[r²SCAN+rVV10 with HSE06 band edges] vertical WTeSe/ZrS2 heterostructure of monolayers (remark: this method failed a lab check: barrier for holes): hole barrier from the lower sheet into the upper = -1.49 eV
[r²SCAN+rVV10] film of Pt(100) (Fm-3m) on Y2C3(100) (I-43d): work of separation = 4.47 J/m², shortest distance across = 1.93 Å, contact potential = 2.93 eV
[r²SCAN+rVV10] film of ZnTe(110) (F-43m) on GeO2(110) (P4_2/mnm): work of separation = 0.877 J/m², shortest distance across = 2.03 Å, interface dipole = -0.861 eV
[r²SCAN+rVV10 with HSE06 band edges] film of Si3N4(10-10) (P31c) on FeP2(001) (Pnnm): valence offset (film less substrate) = -1.04 eV, conduction offset (film less substrate) = 3.49 eV
[r²SCAN+rVV10] Fm-3m Ag(100) on I4/mmm Ba3In2O6(001): shortest distance across = 2.39 Å, interface dipole = 1.44 eV
[r²SCAN+rVV10] film of TiSi2(010) (Fddd) on PrOBr(001) (P4/nmm): shortest distance across = 2.99 Å, interface dipole = 0.663 eV
[HSE06+SOC] In0.75Ga0.25As/In0.1875Al0.8125As0.625Sb0.375 on In0.625Ga0.375As(001): electron barrier from the first layer into the second = 1.12 eV, hole barrier from the first layer into the second = 0.0468 eV, calculated first layer's gap = 0.438 eV, calculated second layer's gap = 1.60 eV
[DFT-HSE06] Tl2Ge2O7 (space group Imma): calculated band gap = 1.14 eV
[r²SCAN+rVV10 with HSE06 band edges] Fm-3m Li2S(110) on Pcca BiGaO3(001): valence offset (film less substrate) = 0.559 eV, conduction offset (film less substrate) = 1.94 eV
[r²SCAN+rVV10] film of Mo3B2(100) (P4/mbm) on AlSb(100) (F-43m), coincidence cell 2: shortest distance across = 2.22 Å, interface dipole = -0.694 eV
[r²SCAN+rVV10 with HSE06 band edges] film of Ti2AlN(0001) (P6_3/mmc) on Ge(111) (Fd-3m) (remark: this method failed a lab check: a barrier's change between two metals on one substrate): electron barrier = 0.732 eV, hole barrier = -0.0611 eV
[r²SCAN+rVV10] rocksalt scandium arsenide, (100) facet: work function = 4.39 eV
[r²SCAN+rVV10] Nb2O5(100)–W(110) interface: spacing = 1.45 Å
[r²SCAN with HSE06 band edges] Pt2Si on SiGe(110): electron barrier = 0.890 eV, hole barrier = 0.144 eV
[r²SCAN+rVV10 with HSE06 band edges] film of LiI(110) (Fm-3m) on TiNiSn(110) (F-43m): valence offset (film less substrate) = -2.59 eV, conduction offset (film less substrate) = 1.78 eV
[r²SCAN+rVV10 with HSE06 band edges] Fm-3m CoSi2(110) on P63mc AlN(11-20) (remark: this method failed a lab check: a barrier's change between two metals on one substrate): electron barrier = 2.52 eV, hole barrier = 3.13 eV
[DFT-r2SCAN] calcium hafnate (space group R-3): density = 6.56 g/cm³, energy above competing phases = 31 meV/atom, cohesive energy = 7.02 eV/atom
[r²SCAN+rVV10 with HSE06 band edges] film of InP(110) (F-43m) on RbH(110) (Fm-3m), coincidence cell 2: valence offset (film less substrate) = 1.50 eV, conduction offset (film less substrate) = -1.02 eV
[r²SCAN+rVV10 with HSE06 band edges] film of Hf3Al3C5(0001) (P6_3/mmc) on ZnSe(110) (F-43m) (remark: this method failed a lab check: a barrier's change between two metals on one substrate): electron barrier = 0.949 eV, hole barrier = 1.39 eV
[DFT-r2SCAN] Pt on BeTe(110): interface energy = -0.535 J/m²
[r²SCAN+rVV10] P63/mmc MoS2(0001) on Fm-3m BaS(100): work of separation = 0.386 J/m², shortest distance across = 3.39 Å, interface dipole = 0.558 eV
[DFT-r2SCAN] C2 Ta2 Ti1 (space group R-3m): density = 11.65 g/cm³, energy above competing phases = -24 meV/atom, cohesive energy = 8.02 eV/atom, states at Fermi level = 0.19 per eV per atom
[r²SCAN+rVV10] film of AlSb(110) (F-43m) on MgAl2C2(10-11) (P-3m1), coincidence cell 3: work of separation = 0.712 J/m², shortest distance across = 2.03 Å, interface dipole = 0.972 eV
[r²SCAN+rVV10 with HSE06 band edges] Pm-3m YZn(111) on Fm-3m CaF2(111) (remark: this method failed a lab check: a barrier's change between two metals on one substrate): electron barrier = 1.84 eV, hole barrier = 7.65 eV